First-principles data

We ran r2SCAN meta-GGA on a neutral N vacancy defect in Ti4InBiN2 in P-6m2 (supercell size: 32 atoms, reference: pure elements) and found that its defect formation energy is 4.48 eV.

When a neutral Mo-on-vanadium antisite defect in VMo2 in Cmcm (36-atom supercell, Mo-rich conditions) is calculated with DFT (PBEsol), the defect formation energy is -0.11 eV.

We ran DFT (PBEsol) on a neutral O vacancy (site 1 of 4) in CdSnGe2O7 in Imma (44-atom cell, from the pure elements) and found that its defect formation energy is 3.34 eV.

We ran r2SCAN meta-GGA on a neutral Zn-on-Si antisite defect (5-fold site) in CaZn4Si3 in P4/mmm (supercell size: 32 atoms, reference: pure elements) and found that its defect formation energy is -0.06 eV.

We ran PET-MAD-S 1.6 (machine-learned potential) on a neutral S-on-Mo antisite (next to 2 S, 2 Se and 2 Te) in Mo4SSe3Te4 in P1 (24-atom cell, from the pure elements) (remark: doubtful: it includes the strain energy of another functional's geometry) and found that its defect formation energy is 4.38 eV.

We ran r2SCAN meta-GGA on a neutral interstitial H atom in melilite-type Ba2CoGe2O7 (supercell size: 24 atoms, reference: pure elements) and found that its defect formation energy is 1.68 eV.

When a neutral Th-on-K antisite (site 2 of 2) in K2ThSnSe4 in P2/m (32-atom cell, from the pure elements) is calculated with DFT (PBEsol), the defect formation energy is 1.98 eV.

We ran MACE-MPA-0+D3(BJ) (machine-learned potential) on a neutral O self-interstitial in Cs3SO4F in P-43m (supercell size: 36 atoms, reference: pure elements) and found that its defect formation energy is 2.26 eV.